Simulation summary

PET-OMat-S (machine-learned potential) run on Sr3Ga (space group P4/mmm) finished: stiffness matrix element C44 = 10.92 GPa, Poisson's ratio from the Hill-averaged bulk and shear moduli = 0.247, polycrystalline longitudinal sound velocity = 3.015 km s⁻¹, transverse wave speed cT in a polycrystalline solid = 1.747 km s⁻¹, θD from elastic constants = 166.1 K
optB88-vdW run on monoclinic Mg4CdZnS6 (space group P2/m), at 4 GPa finished: hole conductivity effective mass (directional harmonic mean) = 0.784 m_e
BEEF-vdW run on HfFe4Pt (space group F-43m), spins parallel finished: average volume per atom = 14 Å³ per atom
optB88-vdW run on tetragonal SrMoS4 (space group I41/amd) finished: average electron effective mass = 0.51 m_e
HSE run on cubic NbOs3 (space group Pm-3m) finished: average volume per atom = 15 Å³ per atom
r2SCAN+D3(BJ) run on Sb3Se3O2 (space group I4/mmm) finished: ΔEf = -0.7 eV per atom
GGA-PBEsol run on Mn3CoSn4 (space group P4/mmm) finished: lattice parameter a = 3.050 Å, c lattice constant = 14.39 Å, calculated density = 8.666 g cm⁻³, nearest-neighbor distance averaged over all atoms = 2.784 Å
TM run on NbNi7 (space group Fm-3m) finished: mean density of states in a window of roughly ±0.2 eV centred on EF = 1.055 states/eV per atom, spin polarisation of the electronic states near the Fermi level = -53.75 %, largest local magnetic moment (spin contribution) = 0.846 μ_B
DFT-LDA run on orthorhombic KCu2AsO4 (space group I222) finished: computed Eg^dir = 0.991 eV
GGA-PBEsol run on rhombohedral V6Ru7 (space group R-3m), -1.5% uniaxial strain along [0001] finished: mean density of states in a window of roughly ±0.4 eV centred on EF = 1.114 states/eV per atom, elastic strain energy = 3.181 meV per atom, uniaxial stress σ (positive in tension) = -4.476 GPa
HSE run on orthorhombic Cd6SSe2Te3 (space group Pmm2) finished: computed Eg^dir = 1.419 eV
GGA-PBEsol run on VNbSe2Te2 (space group P-6m2) finished: magnetic moment per atom = 0.2 μ_B/atom
MACE-MPA-0 (machine-learned potential) run on rhombohedral Cr2Co2C (space group R-3m) finished: ΔEf = 0.1 eV per atom
PET-OMat-S (machine-learned potential) run on HfFeIr2Co2Ga2 (space group P-4m2) (remark: doubtful: it relaxed to a cell whose proportions differ from the given one's by over 8%) finished: Voigt–Reuss–Hill shear modulus = 48.29 GPa, polycrystalline Young's modulus (Hill) = 134.0 GPa, stiffness matrix element C11 = 290.1 GPa, stiffness matrix element C12 = 103.3 GPa, stiffness matrix element C13 = 196.6 GPa, stiffness matrix element C33 = 225.8 GPa
OFR2 run on orthorhombic NbMoB2 (space group Amm2) finished: average volume per atom = 11 Å³ per atom
PBEsol+SOC run on orthorhombic FeB (space group Pnma), spins up-down-up-down finished: magnetic moment per atom = 0.0 μ_B/atom; vs measured: FeB (Pnma): saturation moment per atom = 0.56 μB (extrapolated to 0 K)